DFT results

Formula & Space group & Functional & Electron band mass [m0] \\
\hline
FFeMoO4 & P4/nmm & r2SCAN+U & 3.80 \\